DFT results

Formula & System & Functional & Remark & lg θ$_{eq}$ for molecular adsorption at 250 °C, with no reactions considered \\
\hline
pristine W(110) & bis(cyclopentadienyl)dimethylhafnium adsorbed on a full inhibitor layer of aniline (bound by aniline → C6H6N* + ½ H2; 2.7 per nm²), at a gas pressure of 10 Pa, in a 1.48 nm² simulation cell & transition-state theory on rev-vdW-DF2//r2SCAN+rVV10 & not checked against measurements; its electronic state is in doubt; with estimated vibrations & -7.8 \\
NH-terminated TiN(111) (a full NH monolayer on the sites of the next N layer) & (cyclopentadienyl)tris(dimethylamido)hafnium adsorbed, at a gas pressure of 10 Pa, in a 0.93 nm² simulation cell & transition-state theory on rev-vdW-DF2//r2SCAN+rVV10 & not checked against measurements & -8.6 \\
amorphous HfO2 with 6.7 OH per nm² & acetone adsorbed, 1.19 nm² cell, gas at 10 Pa & transition-state theory on HSE06-D3(BJ)//r2SCAN+rVV10 & not checked against measurements; one patch of a glass that a learned potential made & -3.3 \\
dried a-SiO$_2$ with strained, exposed Si sites and 1.4 free OH/nm² & HfCl4 adsorbed on a full inhibitor layer of (dimethylamino)trimethylsilane (bound by SiMe3(NMe2) → SiC3H9* + C2H6N*; 0.7 per nm²), at a gas pressure of 10 Pa, in a 1.45 nm² simulation cell & transition-state theory on optB88-vdW//r2SCAN+rVV10 & not checked against measurements; one patch of a glass that a learned potential made; the slab has a lower form; with estimated vibrations & -4.6 \\
pristine Ru(0001) & tricarbonyl(trimethylenemethane)ruthenium adsorbed on a full inhibitor layer of octylphosphonic acid (bound by OctPO3H2 → PC8H18O3* + ½ H2; 5.7 per nm²), at a gas pressure of 10 Pa, in a 1.57 nm² simulation cell & transition-state theory on rev-vdW-DF2//r2SCAN+rVV10 & not checked against measurements; with estimated vibrations & -11.6 \\
pristine Cu(100) & bis(ethylcyclopentadienyl)ruthenium adsorbed on a full inhibitor layer of aniline (bound by aniline → C6H6N* + ½ H2; 3.9 per nm²), at a gas pressure of 10 Pa, in a 1.01 nm² simulation cell & transition-state theory on optB88-vdW//r2SCAN+rVV10 & not checked against measurements; crowded by its periodic images; with estimated vibrations & -4.8 \\